DFT results

- Si-doped Σ9 (221)[1-10] symmetric tilt grain boundary of fcc Rh, substitutional at a Rh site 3.6 Å from the GB plane, one solute per 0.87 nm²: r²SCAN (remark: this method missed its lab check) segregation energy from a substitutional site in bulk Rh (negative if bound) -0.04 eV
- W at the coincidence interface of Rh(111) with β-Si3N4(0001), substituting on the most open Rh site, one solute atom per 1.56 nm², matched at 25:3 surface cells, rotated by 30°, Si3N4 strained by 2% and 2%: r²SCAN (remark: not checked against measurements; an idealized interface, with no sites tried inside the Si3N4) segregation energy from a substitutional site in bulk Rh (negative if bound) 0.61 eV
- W segregant at the Ti-terminated Rh(111)/TiN(111) coincidence interface, A = 1.00 nm² per solute, coincidence lattice of 16:13 surface meshes, azimuthal rotation 13.9°, TiN strained by -0.4% and -0.4%: GGA-PBEsol (remark: not checked against measurements; an idealized interface, with no sites tried inside the TiN) segregation energy from a substitutional site in bulk Rh (negative if bound) (most stable site) 0.18 eV